Computed values

[r2SCAN+rVV10] (2×2)-O_hcp/Ru(0001) at θ_O = 0.25, C atom (in C7H9Ru; bonded to H, 2 C and Ru; one of 4 alike) of the adsorbed product of the step Ru(EtCp)2 → Ru(EtCp)* + EtCp*, adsorbed at an areal density of 0.99/nm² (remark: the product may have lower forms): bond length C-H = 1.08 Å, shortest bond length C-C = 1.43 Å, longest bond length C-C = 1.44 Å, bond length C-Ru = 2.14 Å, height above the adsorbate-free surface's top heavy atom = 2.2 Å
[LAK on r2SCAN geometries] amorphous Ga2O3, Ga atom (bonded to 6 O; to 5 O without the defect; 3.68 Å from the defect) at an O vacancy (charge +2; the missing O was bonded to 3 Ga; nearest metals Ga at 1.7 Å, Ga at 2.0 Å, Ga at 2.0 Å, Ga at 3.0 Å and Ga at 3.5 Å) (remark: such values missed their lab check; a learned potential made the glass; includes a lasting rearrangement of the glass): quadrupole coupling C_Q of ⁷¹Ga = -24.3 MHz
[r2SCAN with spin–orbit coupling] C15 ZrMo2 (Fd-3m), r2SCAN structure: mean Fermi velocity = 6.32 ×10⁵ m/s
[RPBE ΔSCF on r2SCAN+rVV10 geometries] gaseous pyrrolidine, N atom (bonded to H and 2 C), isolated gas-phase molecule: core-level N 1s binding energy (from the vacuum level, calibrated to one measured line) = 404.51 eV, core-level N 1s binding-energy shift (relative to N bonded to 3 H in gaseous NH3) = -1.01 eV